Computed values

HSE06 predicts that Si2B2O7 (P21/c) has a calculated minimum direct band gap of 8.52 eV.
r²SCAN gives Ag2MgO2 (silver magnesium oxide) (R-3m) a mean atomic volume of 12.2 Å3/atom.
r²SCAN predicts that 1T-NiTe2 has a particle elongation (Gibbs–Wulff construction) of 1, a flatness of the minimum-surface-energy crystal shape of 2.65, an area fraction of the dominant facet family in the Wulff shape of 46 %, an area-averaged γ of the equilibrium crystal shape (ECS) of 0.26 J m-2, a formation energy ΔE_f for a 5 nm crystallite of -0.168 eV/atom and an equilibrium crystal shape (ECS) sphericity Ψ of 0.80.
r²SCAN predicts that Y2Zr5O13 (R3) has a density ρ of 5.77 g/cc, an energy above the lowest-energy combination of other phases of 22 meV atom⁻¹ and a cohesive energy of the solid of 7.46 eV/atom.
r²SCAN gives Pt2Nb7N6 (platinum niobium nitride) (R3m) a formation energy per atom of -1.10 eV/atom.
r2SCAN+rVV10 gives a (21-30)-oriented TeSe3 surface (P3121) a γ_surf of 0.22 J m-2.
r²SCAN predicts that TaFeB (tantalum iron boride) (P-62m) has a density ρ of 12.49 g/cc, a cohesive energy of the solid of 6.84 eV/atom and a total density of states (TDOS) at E_F of 0.392 per eV per atom.
r²SCAN predicts that the (010) surface of Sc2B3C (Imm2) has a γ_surf of 2.20 J m-2.